Computed values

Within GGA-PBEsol, nickel replacing silver (Ni_Ag) in CuAgHf2 [P4mm] (1 out of 8) is found to have a D(E) averaged from about 0.4 eV below to about 0.4 eV above EF of 0.525 states/eV per atom.

Mg substituting for Na in Na2LiAu3 [P63/mmc] (1 in 12) was studied in GAM, where its D(E) averaged from about 0.4 eV below to about 0.4 eV above EF equals 0.293 states/eV per atom.

Within optB86b-vdW, ordered Sn0.0625Ge0.75Si0.1875 [P3m1] is found to have a calculated gap between the highest occupied and lowest unoccupied levels of 0.000 eV.

Hafnium replacing niobium (Hf_Nb) in Nb4Sr3O12 [Im-3] (1 out of 8) was studied in r2SCAN+SOC, where its D(E) averaged from about 0.4 eV below to about 0.4 eV above EF equals 0.169 states/eV per atom.

TaHfSe [P4/nmm] was studied in r2SCAN-L, where its D(E) averaged from about 0.4 eV below to about 0.4 eV above EF equals 0.581 states/eV per atom.

Bi8PdZnRh2 [I4/mmm] was studied in PET-OMat-S (machine-learned potential), where its shear sound speed (polycrystalline) equals 1.330 km/s and its Debye temperature (elastic) equals 149.2 K.

Within HSE06, a neutral vacancy on the indium sublattice (V_In) (site 4 of 4) in Ga2In4P3Sb3 [P1] (36-atom supercell, referenced to the pure elements) (remark: doubtful: it includes the strain energy of another functional's geometry) is found to have a defect formation enthalpy ΔHf of 2.17 eV.

Within GGA-PBEsol, hydrogen replacing nitrogen (H_N) in ZrHf2CN2 [C2/m] (1 out of 10) is found to have a substitution energy E_sub of 2.96 eV.

In2Cu3Pd4 [C2/m] was studied in GGA-PBEsol, where its cell volume per atom equals 14.6 Å3/atom.

A neutral tin-on-selenium antisite defect (Sn_Se) in a sheet of SnPd5Se2 (32-atom simulation cell) was studied in HSE06 (remark: doubtful), where its work function Φ equals 5.23 eV.

Tl12PdNi [I4/mmm] was studied in HSE06, where its D(E) averaged from about 0.4 eV below to about 0.4 eV above EF equals 0.429 states/eV per atom and its highest zone-center phonon frequency of the computed cell equals 114.2 cm⁻¹.

A neutral molybdenum self-interstitial (Mo_i) in Pd12Mo [Im-3] (in the palladium-rich limit, using a cell of 26 atoms) was studied in HSE06 (remark: doubtful: it includes the strain energy of another functional's geometry), where its defect formation enthalpy ΔHf equals 2.65 eV.